When the (001) surface of Ti3CN2 (space group Immm) (18.0 Å film) is calculated with PET-OMAD-S (machine-learned potential), the surface energy is 2.82 J m⁻².
We ran r²SCAN on the (100) surface of SnSi4C3Ge2 (space group I-4m2) (6.9 Å film) (remark: doubtful: it includes the strain energy of another functional's geometry) and found that its surface energy is 1.29 J m⁻².
We ran MACE-MPA-0 (machine-learned potential) on the (010) surface of FeSb2 (space group Pnnm) (13.0 Å film) and found that its surface energy is 0.88 J m⁻².
When the ordered Ga0.4Al0.6As(11-20) surface (space group Cm, #8) (film 4.0 angstroms in thickness) is calculated with SCAN (remark: doubtful: it includes the strain energy of another functional's geometry), the surface energy is 0.65 J m⁻².
When the ordered Sc0.6In0.4N(010) surface (space group Immm, #71) (film 9.1 angstroms in thickness) is calculated with MACE-MPA-0 (machine-learned potential), the surface energy is 1.10 J m⁻².
When the FeSi-type RuGe(001) surface (film 9.7 angstroms in thickness) is calculated with BLYP (remark: doubtful: it includes the strain energy of another functional's geometry), the surface energy is 0.85 J m⁻².
We ran PET-OMAD-S (machine-learned potential) on a (11-20) slab of InGaZnO4 (IGZO) (space group R3m, #160) (film 5.0 angstroms in thickness) and found that its surface energy is 1.23 J m⁻².
When the (110) surface of Pb3SeTe2 (space group I4/mmm) (12.7 Å film) is calculated with PBE+rVV10L (remark: doubtful: it includes the strain energy of another functional's geometry), the surface energy is 0.28 J m⁻².